harmonic transition-state theory on rev-vdW-DF2 predicts that the reaction HCOOH* → COOH* + H* on Ru(10-15) precovered with 5.9 C2H5 per nm² (1.35 nm² cell) (remark: this method missed its lab check on clean surfaces' barriers; the layer rearranges into a higher form than its reference, and a lower one may exist; the layer has a lower arrangement that the search missed; the search may have missed a lower arrangement of the layer) has a log10(k$_1$/s⁻¹), forward step, T = 200 °C of 5.9, a log10(k$_1$/s⁻¹), forward step, T = 300 °C of 7.0 and a log10(k$_1$/s⁻¹), forward step, T = 400 °C of 7.9.
DFT-HSE06 gives interstitial C in zinc-blende GaAs (F-43m) (net spin 1 μB at charge +1 and 2 μB at charge 0, in a metastable form at charge +1) (remark: the spin is unsure) a (+/0) level relative to the valence band maximum of 0.22 eV and a (+/0) level's depth below the conduction band minimum of 1.13 eV.
ωB97X-D3(BJ) gives the gas-phase ligand metathesis Sb(N(CH$_3$)$_2$)3 + BH$_3$ → SbH(N(CH$_3$)$_2$)2 + BH$_2$N(CH$_3$)$_2$ a length of the new antimony–hydrogen bond in the first reaction product of 1.71 angstrom, a Mayer's bond order for the new antimony-hydrogen bond in the first-listed product of 0.96, a Hirshfeld charge q(Sb) in the first product of 0.37 e, a B-N distance (new bond, second product) of 1.39 angstrom, a Mayer bond order of the new B-N bond in the second product of 1.45 and a Hirshfeld charge on B in the second product of 0.10 e.
PBEsol (partly with r²SCAN force constants) + T-matrix and Boltzmann transport gives H on N's site in BN (F-43m) (neutral, H relaxed off the site, 1e20 defects/cm³) (remark: the same calculation in r2SCAN missed its lab check; from a small supercell, whose images affect the defect strongly; rough, as a distortion around the defect is nearly unstable) an average mass-only phonon-defect scattering rate at 3 THz of 0.024 ns⁻¹, an average mass-only phonon-defect scattering rate at 4 THz of 0.075 ns⁻¹, an average mass-only phonon-defect scattering rate at 6 THz of 0.36 ns⁻¹, an average mass-only phonon-defect scattering rate at 8 THz of 1.1 ns⁻¹, an average mass-only phonon-defect scattering rate at 12 THz of 4.9 ns⁻¹ and an average mass-only phonon-defect scattering rate at 16 THz of 18 ns⁻¹.
DFT-r2SCAN gives an O atom (bonded to 4 In; 3.28 Å from the defect) at an O vacancy (charge +2; the missing O was bonded to 4 In; nearest metals In at 2.1 Å, In at 2.3 Å, In at 2.6 Å, In at 2.7 Å and In at 3.3 Å) in amorphous In$_2$O$_3$ (a-In$_2$O$_3$) (remark: not checked against measurements; a learned potential made the glass; without the cell's charged background, about 0.2 eV higher per unit of positive charge; with the core hole its sign may differ) an initial-state contribution to the O 1s binding energy shift from the average over O atoms in the defect-free film of 0.28 eV and a change in the atom's initial-state O 1s binding energy on introducing the defect of 0.14 eV.
BEEF-vdW on rev-vdW-DF2 geometries gives an ordered monolayer of the amine C12H27N (R-NH2 → RNH2*, R = dodecyl) on bare ZrN(100) (remark: not checked against measurements; a small difference, which magnifies errors) an energy change per molecule added on taking the packing density from 3.18 to 3.82 per nm² (negative if energy is released) of -1.5 eV and an energy change per molecule added on taking the packing density from 3.82 to 4.77 per nm² (negative if energy is released) of -1.8 eV.
rev-vdW-DF2 gives the reaction Mo((CH3)3CN)2Cl2* → Mo((CH3)3CN)Cl2* + (CH3)3CN* on Mo(110) precovered with 14.3 Zn per nm² (1.75 nm² cell) (remark: this method missed its lab check on clean surfaces' barriers; the barrier may be far too high, as the top wasn't joined to the reactant; no saddle, as the path falls straight to the products) a highest energy on the proposed pathway, relative to the vapour-phase reactant of -0.23 eV.
rev-vdW-DF2 gives the reaction SiH3N(CH3)2* → N(CH3)2* + SiH3* on Ni/Si-terminated NiSi(010) (axes b < a < c) (remark: this method missed its lab check) a forward activation barrier from the adsorbed reactant of 0.44 eV and an E$_a$,app (from the gas-phase reactant) of -1.27 eV.
r²SCAN on r²SCAN+rVV10 geometries predicts that an N atom (in C6H16N2Zr; bonded to 2 C and Zr; accepting an H bond from O; one of 2 alike) of the adsorbed product of the step O-H* + O-Zr(NEtMe)3* → (O)2Zr(NEtMe)2* + HNEtMe (earlier: Zr(NEtMe)4 binds at O-H and loses NEtMe as HNEtMe) on hydroxyl-terminated hexagonal La$_2$O$_3$(0001) with a surface OH density of 10.0 nm⁻² (surface concentration Γ = 0.83 nm⁻²) (remark: one of several forms of this termination; the surface is metastable, as it has a lower form; the product may have lower forms) has a Bader atomic charge q(N) in the electronic ground state of -1.28 e and a spread of the N 1s initial-state shifts across like atoms (highest minus lowest) of 0.06 eV.
DFT-HSE06 gives the point defect V$_\text{Sc}$ in cubic Sc$_2$O$_3$ (Ia$\bar{3}$, cubic) (6-coordinate Sc site, mean Sc–O bond length 2.12 Å, spin-only moments 1 μB (charge -2) and 0 μB (charge -3)) (remark: one charge is never the lowest (negative U)) an offset ΔQ of the potential energy curve minima for charge states -2 and -3 of 1.91 amu^½ Å and a peak atomic displacement for the -2/-3 charge-state pair of 0.16 angstrom.
RPBE on rescaled r²SCAN geometries predicts that the point defect He$_\text{i}$ in Ti (P6$_3$/mmc, hexagonal) (ground-state site, source gas: He) (remark: not checked against measurements) has a heat of solution without zero-point correction of 2.99 eV and a solution energy E$_{sol}$ with r²SCAN ZPE of 3.09 eV.
DD-RSH-CAM predicts that the point defect Li$_\text{Mo}$ in α-MoTe$_2$ has a highest stable charge q of 0.00 e.